| Compound | Theory | Remark | Result |
|---|---|---|---|
| amorphous GeTeSe (atomic ratio Ge:Te:Se = 23:29:48) | r2SCAN+rVV10 | a learned potential made the glass; this method failed its lab check; its conductivities tend to be low | AF thermal conductivity at 600 K 0.124 W/(m K) |
| amorphous SiC:H (59 at.% Si, 33 at.% C and 8 at.% H, 2.323 g/cm3) | r2SCAN | a learned potential made the glass | static dielectric constant 13.129 |